DFT results

Task: estimate the r2SCAN+rVV10 result for the 197Au Mössbauer spectrum of Ba2AuBi3 [Pmm2].
Answer: electric quadrupole splitting at the gold nucleus 2.90 mm/s, Vzz(Au) 25.3 ×10²¹ V/m² and η of the EFG at Au 0.70

Q: What does r2SCAN+rVV10 give for Mg3Si4O10(OH)2 [P-1] (at 300 K)?
A: The lattice thermal conductivity (κl) along [100] is 24 W/(m·K) and the b-direction phonon thermal conductivity kph is 25 W/(m·K).
Measurements on Mg3Si4O10(OH)2 (P-1) find a thermal conductivity of 11.5 W/(m K) (talc, in the basal plane, parallel to cleavage plane, average).

Task: estimate the r2SCAN result for the 193Ir Mössbauer spectrum of Gd2OsIrP2O2 [P-4m2].
Answer: electric quadrupole splitting at the iridium nucleus 2.74 mm/s, Vzz(Ir) 17.7 ×10²¹ V/m² and η of the EFG at Ir 0.00

Task: estimate the r2SCAN + SOC result for Mn2NiPt8 [C2/m].
Answer: anisotropy constant K 2.29 MJ/m³ and magnetocrystalline anisotropy energy 0.77 meV per magnetic atom

Task: estimate the r2SCAN result for U2N2Te [I4/mmm].
Answer: net spin moment 0.8 μB per atom

Q: What does r2SCAN+rVV10 give for La6CSb2 [Fm-3m]?
A: The DOS at EF with SOC is 0.99 per eV per atom.

Task: estimate the r2SCAN + SOC result for Ni2Rh2IrPt2 [C2/m].
Answer: orbital moment of Ir with magnetisation in the [−0.13 0 1] direction 0.103 μB and orbital moment of Pt with magnetisation in the [−0.13 0 1] direction 0.043 μB

Q: What does r2SCAN with HSE06 band edges give for a V_Se center in iron diselenide [Pa-3]?
A: The unpaired-spin count for q = +2 is 2.

Q: What does r2SCAN with HSE06 band edges give for S on N's site in Ti3O3N2 [Cmcm] (in equilibrium with the phases into which the crystal would decompose) (remark: further charges may be stable)?
A: The defect formation energy with EF halfway between the VBM and CBM is 0.95 eV.

Task: estimate the r2SCAN + SOC result for Ba3(BO3)As [P6_3/mmc].
Answer: undoped thermopower at 900 K with ∇T along c 561 μV/K

Q: What does r2SCAN give for Sr2Zn [I4/mmm]?
A: The net spin moment is 0.0 μB per atom.

Task: estimate the r2SCAN+rVV10 with HSE06 band edges result for a bismuth oxyiodide/In2Se3-oct heterobilayer (remark: this method failed a lab check: barrier for holes).
Answer: band offset VBM(bottom layer) − VBM(top layer) -0.077 eV